DFT results

| Formula | Case | Theory | Remark | ETS(covered) − ETS(clean), both relative to the gas phase [eV] |
|---|---|---|---|---|
| aluminum-assisted abstraction RuOF4* + Al* → RuOF3* + AlF* on Ru(0001) precovered with 13.8 Al per nm² | slab cell with a surface area of 1.02 nm² | rev-vdW-DF2 | this method missed its lab check on clean surfaces' barriers; the barrier may be too high, as the path starts above the reactants' lowest state; the barrier may be too low, as DFT didn't follow the whole path; the clean surface was searched harder than the layer | -0.62 |
| elementary step HCOOH* → CHOH* + O* on EtCp-covered Ir(111) (1.9 EtCp nm⁻²) | slab cell with a surface area of 1.61 nm² | RPBE//rev-vdW-DF2 | it binds differently on the clean surface; the clean surface's cell may differ in width | 0.46 |